Calculated properties

crystal, symmetry, functional, remark, result
orthorhombic SrScAgSe3, "Cmcm, #63", r2SCAN+rVV10, -, direction-averaged hole mass mh (harmonic mean) 0.428 m₀
monoclinic Hf2Pt3S7Se3, "Cm, #8", rVV10, -, direction-averaged hole mass mh (harmonic mean) 0.327 m₀; Voigt–Reuss–Hill shear modulus 17.54 GPa; E_VRH 45.76 GPa; isotropic Poisson ratio (VRH) 0.304
monoclinic BaMnAs2O8, "C2/m, #12", DFT-r2SCAN, not the ground state; doubtful, direction-averaged hole mass mh (harmonic mean) 2.734 m₀
Mg2NiS4, Cmmm, DFT-r2SCAN, doubtful, direction-averaged hole mass mh (harmonic mean) 1.200 m₀